| formula | case | method | remark | 298 K enthalpy referenced to the isolated reactants [kJ/mol] |
|---|---|---|---|---|
| reactant complex of the gas-phase oxidative addition Rh(EtCp)(CO) + CH3CH2I → Rh(C2H5)(EtCp)I(CO) | spin-zero state | PBE0-D3(BJ)//ωB97X-D3(BJ) | not checked against measurements | -124.7 |
| product complex of the vapor-phase ligand redistribution HfH3Cl + SiH4 → HfH4 + SiH3Cl | spin-zero state | PW6B95-D3(BJ)//ωB97X-D3(BJ) | not checked against measurements | 84.5 |
| gas-phase adduct of Ta(CH3O)2Br3 with CH3OH preceding protonolysis to Ta(CH3O)3Br2 and HBr | spin-zero state | PBE0-D3(BJ)//ωB97X-D3(BJ) | not checked against measurements | -75.9 |
| reactant complex of the gas-phase abstraction Rh(Me-amd)(CO)2 + Br → Rh(CH3NC(CH2)NCH3)(CO)2 + HBr | doublet; Me-amd: N,N'-dimethylacetamidinate | r2SCAN-D4//ωB97X-D3(BJ) | not checked against measurements | -151.4 |
| reactant complex of the gas-phase abstraction Ta((CH3)3CN)(N(CH3)2)3 + CH3 → Ta((CH3)3CN)(CH3NCH2)(N(CH3)2)2 + CH4 | spin multiplicity 2 | ωB97M-V//ωB97X-D3(BJ) | not checked against measurements | -4.7 |
| an intermediate of the gas-phase ligand exchange Ir(acac)(cod) + Al(CH3)3 → Ir(CH3)(cod) + Al(acac)(CH3)2 | singlet, with both the old and the new bonds; acac: acetylacetonate, cod: 1,5-cyclooctadiene | PBE0-D3(BJ)//ωB97X-D3(BJ) | not checked against measurements | -91.0 |
| gas-phase Al(N(CH3)2)3···H reactant complex of the abstraction giving Al(CH3NCH2)(N(CH3)2)2 + H2 | spin multiplicity 2 | PW6B95-D3(BJ)//ωB97X-D3(BJ) | not checked against measurements | -114.1 |
| reactant complex of the gas-phase abstraction Cu(dmap)2 + OH → Cu(CH3N(CH3)CH2C(CH3)O)(dmap) + H2O | singlet; dmap: 1-dimethylamino-2-propoxide | PW6B95-D3(BJ)//ωB97X-D3(BJ) | not checked against measurements | -94.7 |
| the reactant complex of the gas-phase oxidative addition Rh(C2H4)(acac) + CH4 → RhH(C2H4)(acac)(CH3) | singlet; acac: acetylacetonate | PBE0-D3(BJ)//ωB97X-D3(BJ) | not checked against measurements | -52.0 |
| intermediate in the gas-phase ligand-exchange reaction IrF6 + Al(N(CH3)2)3 → Ir(N(CH3)2)F5 + Al(N(CH3)2)2F | quartet, whose only reacting bonds are the old Al-N and the new Al-F | PBE0-D3(BJ)//ωB97X-D3(BJ) | not checked against measurements; spin-contaminated; strong spin-orbit coupling is left out | -402.4 |
| intermediate of the gas-phase ligand exchange Zr(N(CH3)2)4 + SiH2Cl2 → Zr(N(CH3)2)3Cl + SiH2ClN(CH3)2 | in the singlet state, with the new bonds and those yet to be cleaved | PBE0-D3(BJ)//ωB97X-D3(BJ) | not checked against measurements | -59.5 |
| product complex of the gas-phase silylation Sn(N(CH3)2)4 + SiH4 → Sn(N(CH3)2)3(SiH3) + HN(CH3)2 | spin-zero state | r2SCAN-D4//ωB97X-D3(BJ) | not checked against measurements | -53.8 |
| gas-phase adduct of Al(NH2)Cl2 with NH3 preceding protonolysis to Al(NH2)2Cl and HCl | spin-zero state | ωB97M-V//ωB97X-D3(BJ) | not checked against measurements | -128.2 |
| reactant complex of the gas-phase protolysis TaHCp2Cl2 + HCl → TaCp2Cl3 + H2 | spin-zero state | ωB97M-V//ωB97X-D3(BJ) | not checked against measurements | -35.3 |
| gas-phase adduct of Nb(CH3O)Cl4 with CH3OH preceding protonolysis to Nb(CH3O)2Cl3 and HCl | spin-zero state | PW6B95-D3(BJ)//ωB97X-D3(BJ) | not checked against measurements | -78.8 |
| precursor complex in the gas-phase ligand metathesis of IrHF5 with SiH4 giving IrH2F4 and SiH3F | quartet spin state | PBE0-D3(BJ)//ωB97X-D3(BJ) | not checked against measurements; strong spin-orbit coupling is left out | -2.5 |
| precursor complex in the gas-phase ligand metathesis of TaH2Br3 with BH3 giving TaH3Br2 and BH2Br | spin-zero state | PW6B95-D3(BJ)//ωB97X-D3(BJ) | not checked against measurements | -171.3 |
| intermediate in the gas-phase ligand metathesis NbI5 + Al(C2H5)3 → Nb(C2H5)I4 + Al(C2H5)2I | in the singlet state, with the new bonds and those yet to be cleaved | r2SCAN-D4//ωB97X-D3(BJ) | not checked against measurements | -43.1 |
| intermediate of the gas-phase ligand exchange Sc(Me-amd)Cp2 + AlH3 → ScHCp2 + AlH2(Me-amd) | singlet, with both the old and the new bonds; Me-amd: N,N'-dimethylacetamidinate | PBE0-D3(BJ)//ωB97X-D3(BJ) | not checked against measurements | -158.2 |
| the product complex of the gas-phase ligand exchange Rh(acac)(cod) + SiH2I2 → Rh(cod)I + SiH2IOC(CH3)(CHC(CH3)(O)) | singlet; acac: acetylacetonate, cod: 1,5-cyclooctadiene | PBE0-D3(BJ)//ωB97X-D3(BJ) | not checked against measurements | -97.1 |
| complex of Ta(CH3)3Cl2 with atomic oxygen that precedes the gas-phase abstraction yielding Ta(CH2)(CH3)2Cl2 and OH | S = 1 | PW6B95-D3(BJ)//ωB97X-D3(BJ) | not checked against measurements | -272.5 |
| post-reaction complex of the abstraction Ga(C2H5)3 + O → Ga(C2H4)(C2H5)2 + OH in the gas phase | S = 1 | ωB97M-V//ωB97X-D3(BJ) | not checked against measurements | -220.4 |
| precursor complex in the gas-phase ligand metathesis of BHBr2 with AlH3 giving BH2Br and AlH2Br | spin-zero state | r2SCAN-D4//ωB97X-D3(BJ) | not checked against measurements | -103.8 |
| the product complex of the gas-phase silylation Rh(acac)(cod) + SiHCl3 → Rh(SiCl3)(cod) + Hacac | singlet; Hacac: acetylacetone (enol), acac: acetylacetonate, cod: 1,5-cyclooctadiene | ωB97M-V//ωB97X-D3(BJ) | not checked against measurements | -16.4 |
| the reactant complex of the gas-phase protolysis MoI4 + N2H4 → Mo(NH2NH)I3 + HI | triplet | PW6B95-D3(BJ)//ωB97X-D3(BJ) | not checked against measurements | -101.6 |
| precursor complex in the gas-phase ligand metathesis of Ta(CH3)3Cl2 with GeH4 giving TaH(CH3)2Cl2 and GeH3CH3 | spin-zero state | PBE0-D3(BJ)//ωB97X-D3(BJ) | not checked against measurements | -5.5 |
| intermediate of the gas-phase protolysis Pt(CH3)2CpI + HI → Pt(CH3)CpI2 + CH4 | spin multiplicity 1, reacting bonds limited to the existing Pt-C and the new H-C | ωB97M-V//ωB97X-D3(BJ) | not checked against measurements | 100.5 |
| entrance-channel complex of the protolysis Zn(C2H5)2(g) + (CH3)3CNH2(g) → Zn((CH3)3CNH)(C2H5)(g) + C2H6(g) | spin-zero state | r2SCAN-D4//ωB97X-D3(BJ) | not checked against measurements | -47.6 |
| the reactant complex of the gas-phase ligand exchange Ru(CH2CHCH2)2(cod) + AlCl3 → Ru(CH2CHCH2)(cod)Cl + Al(CH2CHCH2)Cl2 | singlet; cod: 1,5-cyclooctadiene | PW6B95-D3(BJ)//ωB97X-D3(BJ) | not checked against measurements | -70.4 |
| the reactant complex of the gas-phase protolysis MoO(NH2)Cl3 + NH3 → MoO(NH2)2Cl2 + HCl | singlet | ωB97M-V//ωB97X-D3(BJ) | not checked against measurements | -90.0 |
| the reactant complex of the gas-phase silylation Mo(N(CH3)2)4 + SiH2Cl2 → Mo(N(CH3)2)3(SiHCl2) + HN(CH3)2 | singlet | ωB97M-V//ωB97X-D3(BJ) | not checked against measurements | -24.2 |
| reactant complex of the gas-phase abstraction Rh(MeCp)(chd) + OH → Rh(cyclo[C(CH2)CHCHCHCH])(chd) + H2O | doublet; chd: 1,3-cyclohexadiene | ωB97M-V//ωB97X-D3(BJ) | not checked against measurements | -73.9 |